crystal; symmetry; theory; result
F6 Nb1 Sr1; R-3m; r2SCAN; net moment 0.12 μB/atom
K3 O9 Pu2 Y1; C2; r²SCAN+U; "mean Bader basin volume (K) 18.2 Å³; mean Bader basin volume (Y) 12.6 Å³; mean Bader basin volume (Pu) 13.9 Å³; mean Bader basin volume (O) 15.3 Å³"
Sr2LaNpO6; P21/c; r²SCAN+U; "energy above hull 28 meV/atom; density 6.61 g/cm³"
Cu1 Fe4 Rh5; P4/mmm; r2SCAN; "elastic constant (C11) 301 GPa; elastic constant (C12) 178 GPa; elastic constant (C13) 164 GPa; elastic constant (C33) 314 GPa; elastic constant (C44) 121 GPa; elastic constant (C66) 133 GPa"
Tl2NpGeSe4; P2/m; r²SCAN+rVV10; net moment 0.00 μB/atom
Zr5Pb3Te; P63/mcm; r2SCAN; "colour CIELAB (L*) 72; colour CIELAB (a*) 3; colour CIELAB (b*) -3; colour CIELAB (C*) 4"
Bi4 Ti3 Y1; Fmmm; r2SCAN; "elastic constant (C44) 52.1 GPa; elastic constant (C55) 43.3 GPa; elastic constant (C66) 54.9 GPa"
ordered Cs0.25Na0.75PaO3; Im-3; r2SCAN; "electrons per atom (filled shells, Cs 5p) 5.8; band centre from the valence band top (filled shells, Cs 5p) -6.30 eV; electrons per atom (filled shells, Pa 6d) 1.6; band centre from the valence band top (filled shells, Pa 6d) -2.74 eV; electrons per atom (filled shells, Pa 5f) 1.5; band centre from the valence band top (filled shells, Pa 5f) -1.53 eV"
Ag5Au; Amm2; r2SCAN; mean interband ε2 from 800 to 2500 nm 9.7
Bi2 Sr1 Te4; R-3m; HSE06; "calculated least direct gap 1.12 eV; calculated band gap with spin-orbit coupling 0.08 eV; calculated least direct gap with spin-orbit coupling 0.08 eV"
Pt2 Si4 Sr3; C2/m; r2SCAN; volume 23.2 Å³/atom
CoPd8Zn2; C2/m; r2SCAN; "electrons per atom (filled shells, Co 3d) 7.5; band centre from the Fermi level (filled shells, Co 3d) -2.75 eV; electrons per atom (filled shells, Pd 4d) 9.4; band centre from the Fermi level (filled shells, Pd 4d) -2.65 eV; electrons per atom (filled shells, Zn 3d) 10; band centre from the Fermi level (filled shells, Zn 3d) -7.06 eV"